First-principles data

Formula	Symmetry	Case	Theory	Energy relative to the R-3m order with 14% unlike pairs [meV/atom]
Mg4Zn3O7	R-3m, No. 166	R-3m order with 29% unlike pairs	BLYP	-2.652